Calculated properties

Formula	Space group	Case	Method	Remark	Result
corundum-type Ti2O3	R-3c, No. 167	gold at the titanium position (AuTi), 6.25% Au substitution	BEEF-vdW	doubtful: the average over energy may be far from the value at the Fermi level itself, and can even change the other way	average DOS within approximately ±0.4 eV of the Fermi level 0.531 states/eV per atom
trigonal NbTi2Si3C6	P3m1, No. 156	indium at the titanium position (InTi) (site 1 of 2), substitution level 1/6	DFT (r2SCAN)	-	average DOS within approximately ±0.4 eV of the Fermi level 0.181 states/eV per atom
cubic Pd7Cu	Fm-3m, No. 225	neutral vacancy on the copper sublattice (VCu), supercell of 32 atoms, under palladium-rich conditions	TM	doubtful: it includes the strain energy of another functional's geometry	formation enthalpy 1.53 eV
orthorhombic Ca3Cu2O5	Immm, No. 71	-	WC	-	average DOS within approximately ±0.2 eV of the Fermi level 0.228 states/eV per atom
tetragonal MoRu3Al2	P4/mmm, No. 123	(110) facet, slab thickness = 8.4 Å	MACE-MPA-0 (machine-learned potential)	-	specific surface energy 2.45 J/m²
BSe	Fmm2	sheet, 2 layers	r2SCAN+D3(BJ)	-	energy of cleavage 0.29 J/m²
monoclinic Rb2ZnAsH	P2_1/m, No. 11	neutral vacancy on the hydrogen sublattice (VH), 30-atom simulation cell	hybrid DFT (HSE06)	-	theoretical gap between the highest occupied and lowest unoccupied levels 0.797 eV; total magnetic moment per cell 1 μ_B; maximum local spin moment 0.080 μ_B
rhombohedral KMg2Cd2As3	R-3m, No. 166	neutral interstitial argon atom (Ar_i), supercell size: 32 atoms, reference: pure elements	r2SCAN+D3(BJ)-ATM	-	formation enthalpy 2.30 eV
M-carbon (C)	-	neutral monovacancy (VC) (site 3 of 4), 32-atom simulation cell	PBEsol+D3	-	total magnetic moment per cell 2 μ_B; maximum local spin moment 0.508 μ_B
tetragonal Cs2InCl5	I4mm, No. 107	-	DFT (PBEsol)	-	B_0 11 GPa
KGeF3	P21/m	-	DFT (PBEsol)	without LO-TO splitting	highest-frequency Γ mode without LO–TO splitting 545 cm^-1
orthorhombic Pb5CdS3Se3	Pmm2, No. 25	iodine at the sulfur position (IS) (site 1 of 3), substitution level 1/6	DFT (r2SCAN)	-	energy of substitution 0.94 eV
Hf8Al	I4/mmm	(001) surface, 8.5 Å film	PET-OMat-S (machine-learned potential)	-	specific surface energy 1.55 J/m²
rhombohedral PdAu12In6	R-3, No. 148	(0001) facet, slab thickness = 8.0 Å	r2SCAN+SOC	-	WF 4.58 eV
orthorhombic CV2	-	(001) facet, slab thickness = 10.0 Å	hybrid DFT (HSE06)	doubtful: it includes the strain energy of another functional's geometry	specific surface energy 3.34 J/m²
BaAlSnH	P3m1	(11-20) surface, 11.4 Å film	r2SCAN+rVV10	-	electron affinity 3.37 eV
monoclinic Y4SiGeTe2	P2/m, No. 10	selenium at the tellurium position (SeTe) (site 1 of 2), substitution level 1/8	DFT (LDA)	doubtful: it includes the strain energy of another functional's geometry	energy of substitution -0.65 eV
cubic LiLuNiGe	F-43m, No. 216	(110) facet, slab thickness = 8.7 Å	PET-OMat-S (machine-learned potential)	-	specific surface energy 0.83 J/m²
orthorhombic TaVWSi6	Fmm2, No. 42	-	WC	-	average DOS within approximately ±0.2 eV of the Fermi level 0.304 states/eV per atom
B2 RhAl	-	zinc at the rhodium position (ZnRh), substitution level 1/32	PET-OMAD-S (machine-learned potential)	-	energy of substitution 2.28 eV
orthorhombic MgHf2O5	Cmcm, No. 63	(001) facet, slab thickness = 15.5 Å	DFT (r2SCAN)	-	electron affinity 1.42 eV
tetragonal LaCrCl2F4	I4/mmm, No. 139	-	DFT (PBEsol)	doubtful: the cell and its end members may not have kept one structure	ΔE_mix vs. Fm-3m LaCrF6 and Fm-3m LaCrCl6 -3.123 meV atom⁻¹
ZrTi2Co3Cu6	Fmmm	-	PBEsol+DMFT	-	largest long-lived d-shell local moment in the paramagnetic state 0.075 μ_B; maximum short-time (τ = 0) d-shell moment 1.635 μ_B; quasiparticle mass enhancement 1.150
orthorhombic TaMoS2Se2	Pmc2_1, No. 26	two-dimensional crystal, 1-layer	SG4	doubtful: it includes the strain energy of another functional's geometry	formation energy -0.88 eV/atom